Simulation summary

Compound  Symmetry  Case  Functional  Remark  Result  observed
CrAu8Ag2  P-1  (001) surface, thickness t = 22.7 Å  r²SCAN  not the ground state; doubtful: it includes the strain energy of another functional's geometry  surface energy 1.1 J/m2  -
CoC4N2H4Cl2  Cmmm  -  PBEsol+SOC  doubtful: differences from other cells or methods may come from unequal k-meshes, smearings or other settings  maximum magnitude of the site-projected orbital moment 0.235 μB  -
TaNb5V2C4  Pm  -  PBEsol  -  density of states within about 0.4 eV of the Fermi energy 0.488 states/eV per atom  -
Zn3Ru2OsF18  P3  -  SevenNet-0 (machine-learned potential)  -  formation energy per atom -1.8 eV/atom  -
ZrAgZn2  Fm-3m  (110) surface, thickness t = 9.0 Å  PBEsol  -  density of states within about 0.2 eV of the Fermi energy 0.494 states/eV per atom  -
TiVRhGa  F-43m  (110) surface, thickness t = 8.6 Å  HSE06  -  highest spin moment of any atom 2.532 μB  -
CoAsS  Pmn2_1  As_Co^{0} center, calculated in a cell of 24 atoms  PBEsol  -  density of states within about 0.4 eV of the Fermi energy 0.318 states/eV per atom  -
Cs2WO2F4  C2/m  N_O center, 1 of 8 replaced  r²SCAN  -  lattice constant a 11.13 Å; lattice parameter b 6.276 Å; unit-cell parameter c 4.986 Å; mean separation between the doped site and its nearest neighbour (NN) 1.820 Å; ΔV_atom/V_atom 1.099 %  -
FeSi-type CoSi  -  Be_Si center, with 6.25% beryllium  PBEsol+DMFT  -  largest screened d-shell local moment in the paramagnetic phase 0.166 μB; maximum instantaneous local moment of a d shell 1.298 μB  -
HfZrSn  Pnma  -  HSE12s  -  density of states within about 0.4 eV of the Fermi energy 0.656 states/eV per atom  -
β-TaNO  -  Se_Ta center, 1 of 8 replaced  PBEsol  doubtful: the moment doesn't fit the electron count, so bands are partly filled on this k-mesh  net μ_spin per cell 0.871 μB; highest spin moment of any atom 0.245 μB  -
rhombohedral BaTiO3  -  Cr_Ti center, with 7.14% chromium  r2SCAN+rVV10  -  net μ_spin per cell 2 μB; highest spin moment of any atom 1.798 μB  -
RbSnCl2I  P21/m  -  HSE12  -  calculated direct gap Eg,dir 2.885 eV  -
CuSiO3  Pmma  Li_Si center, with 12.5% lithium  r2SCAN+D3(BJ)  not the ground state  net μ_spin per cell 7 μB; highest spin moment of any atom 0.757 μB  -
TiPtNiZn  I-4m2  (100) surface, thickness t = 3.8 Å  HSE06  -  calculated Eg 0.0 eV  -
Hf3ZrCo2  Pmc2_1  (110) surface, thickness t = 7.6 Å  HISS  doubtful: it includes the strain energy of another functional's geometry  surface energy 2.4 J/m2  -
Zr2N2S  P-3m1  C substituting for N, 1 in 12  HSE06  doubtful: it includes the strain energy of another functional's geometry  substitutional energy 4.4 eV  -
CeO  Fm-3m  (001) surface, 9.8 Å film  HSE03  -  calculated Eg 0.0 eV  -
CsRb2YI6  R3  Te substituting for I (site 1 of 2), 1 in 18  AM05  -  net μ_spin per cell 1 μB; highest spin moment of any atom 0.403 μB  -
Mg2GeO4  I4_1/amd  -  r²SCAN  -  calculated largest energy gap near the Fermi level 4.046 eV; calculated energy of the lowest unoccupied state relative to the highest occupied state 4.046 eV  Mg2GeO4 (spinel, Fd-3m): optical gap = 5.1 eV (film, spectroscopic ellipsometry)
Sr2Zn3O5  Immm  (010) surface, thickness t = 4.2 Å  HSE06  -  calculated direct gap Eg,dir 3.405 eV  -
CN  Pnnm  -  BLYP+D3(BJ)  -  calculated direct gap Eg,dir 4.894 eV  -
TaIrZn2  F-43m  (110) surface, thickness t = 13.1 Å  WC  doubtful: the cells may differ in a second way, such as a distortion that only some of them made, so their differences needn't come from the stated change  work function Φ 4.8 eV  -
Ta2Ru3IrAl2  P4mm  -  PBEsol  -  density of states within about 0.2 eV of the Fermi energy 0.500 states/eV per atom; shear modulus (VRH average) 85.98 GPa; Young's modulus (Voigt–Reuss–Hill average) 231.3 GPa; elastic tensor component C11 318.2 GPa; elastic tensor component C12 187.2 GPa; elastic tensor component C13 230.6 GPa  -
Y4SiPTe2  P2/m  -  HSE06  -  density of states within about 0.4 eV of the Fermi energy 0.241 states/eV per atom; shear modulus (VRH average) 47.19 GPa; Young's modulus (Voigt–Reuss–Hill average) 116.0 GPa; Voigt-Reuss-Hill Poisson ratio ν_VRH 0.229; vL (polycrystal) 5.050 km s⁻¹; transverse elastic wave velocity in the polycrystal 2.995 km s⁻¹  -
ScMnGe  P4/nmm  (001) surface, thickness t = 6.7 Å  PBEsol  -  average nearest-neighbor distance ⟨dNN⟩ 2.561 Å; slab thickness d between the centres of the outermost atoms 4.214 Å; minimum distance between any two atoms 2.480 Å  -
Ga7Al3  C2/m  (110) surface, thickness t = 7.7 Å  r2SCAN+D4  -  surface energy 0.7 J/m2  -
NbMnFeAl  F-43m  (110) surface, thickness t = 10.4 Å  TASK  -  magnetic moment 1.2 μB/atom  -
Ca2Ru3O8  C2/m  -  PBEsol  doubtful  B0 147 GPa  -
Ca2AgAuAs2  P-6m2  (11-20) surface, thickness t = 8.8 Å  r²SCAN  -  conduction band minimum below the vacuum level 3.4 eV  -
Ti2Ag  I4/mmm  Cd_Ti center, with 10% cadmium  rMS-RPBEl  -  density of states within about 0.4 eV of the Fermi energy 0.744 states/eV per atom  -
Mg2SeI2  R-3m  -  r2SCAN+rVV10  -  CBM effective mass 0.45 mₑ  -